PBE run on TiV3 (Fm-3m, cubic) finished: largest atomic moment = 0.35 μB, magnetisation = 0.00 T, size of the spin polarisation at Fermi level = 0.0 %, lead of parallel spins over the best other order = -1 meV per magnetic atom
PBE run on Hg3Ni2Te2Cl6 (P-3m1, trigonal) finished: largest atomic moment = 1.48 μB, magnetisation = 0.00 T, lead of parallel spins over the best other order = -1 meV per magnetic atom
r²SCAN run on Mn3CoNi2Sb3 (P3m1, trigonal) finished: largest atomic moment = 3.86 μB, magnetisation = 0.86 T, size of the spin polarisation at Fermi level = 62 %, lead of parallel spins over the best other order = 30 meV per magnetic atom
r²SCAN run on KCu2H3O2(SeO4)2 (C2/m, monoclinic) (remark: the magnetic order is undecided) finished: largest atomic moment = 0.72 μB, magnetisation = 0.11 T, lead of parallel spins over the best other order = 0.0 meV per magnetic atom
r²SCAN run on KMnS2 (I-4m2, tetragonal) finished: largest atomic moment = 3.71 μB, magnetisation = 0.50 T, size of the spin polarisation at Fermi level = 100 %, lead of parallel spins over the best other order = 30 meV per magnetic atom
r2SCAN+U+rVV10 run on KVMoF6 (P4mm, tetragonal) finished: largest atomic moment = 2.23 μB, magnetisation = 0.00 T, lead of parallel spins over the best other order = -53.3 meV per magnetic atom
r²SCAN run on Ni5Be3 (P4/mmm, tetragonal) finished: largest atomic moment = 0.34 μB, magnetisation = 0.08 T, size of the spin polarisation at Fermi level = 39 %, lead of parallel spins over the best other order = 8.1 meV per magnetic atom
r2SCAN+rVV10 run on Sr8Fe2As2S7 (C2/m) finished: largest atomic moment = 3.07 μB, magnetisation = 0.00 T, size of the spin polarisation at Fermi level = 0.0 %, lead of parallel spins over the best other order = -186 meV per magnetic atom